Simulation summary

Calculations on Zn2GaAl3O8 (No. 8) (+1.6% (100) biaxial strain) with DFT-PBEsol yield a largest Ga–ligand distance in the first coordination shell of 2.011 Å and a lattice strain perpendicular to the (100) planes of -1.090 %. Calculations on InGaO3 (Cm) (-1% uniaxial strain along [010]) with DFT-PBEsol yield a largest Ga–ligand distance in the first coordination shell of 2.101 Å and a mean strain normal to the load axis of 0.265 %. Calculations on Ga3AlO6 (No. 8) (+3.6% uniaxial strain parallel to [100]) with DFT-PBEsol yield a largest Ga–ligand distance in the first coordination shell of 2.063 Å and a mean strain normal to the load axis of -1.051 %. Calculations on In2AlGaN4 (Cm) (+1% biaxial strain in the (100) plane) with DFT-PBEsol yield a largest Ga–ligand distance in the first coordination shell of 2.014 Å and a lattice strain perpendicular to the (100) planes of -0.673 %. With DFT-PBE, we obtain for InGaSTe (No. 6) (+0.8% (001) biaxial strain) a largest Ga–ligand distance in the first coordination shell of 2.699 Å and a lattice strain perpendicular to the (001) planes of -0.692 %. Calculations on Ga4PAsSb2 (No. 1) (+0.75% uniaxial strain parallel to [100]) with DFT-PBE yield a largest Ga–ligand distance in the first coordination shell of 2.708 Å and a mean strain normal to the load axis of -0.165 %. With DFT-PBE, we obtain for Ga3AsSb2 (No. 44) (+0.5% uniaxial strain parallel to [010]) a largest Ga–ligand distance in the first coordination shell of 2.696 Å and a mean strain normal to the load axis of -0.110 %. With DFT-PBEsol, we obtain for GaAl3N4 (No. 6) (+2.25% (001) biaxial strain) a largest Ga–ligand distance in the first coordination shell of 1.987 Å and a lattice strain perpendicular to the (001) planes of -1.372 %. Calculations on GaInPSb (No. 25) (-1% (001) biaxial strain) with DFT-PBE yield a largest Ga–ligand distance in the first coordination shell of 2.649 Å and a lattice strain perpendicular to the (001) planes of 0.915 %. With DFT-r2SCAN, we obtain for ScGaO3 (No. 8) (-1.6% (010) biaxial strain) a largest Ga–ligand distance in the first coordination shell of 2.119 Å and a lattice strain perpendicular to the (010) planes of 0.905 %. Calculations on Ni3Zn3GaSb (No. 38) with DFT-PBEsol yield a largest Ga–ligand distance in the first coordination shell of 2.884 Å. Calculations on Ga2Al2SiO8 (Cm) (-0.75% biaxial strain in the (001) plane) with DFT-r2SCAN yield a largest Ga–ligand distance in the first coordination shell of 2.133 Å and a lattice strain perpendicular to the (001) planes of 0.476 %.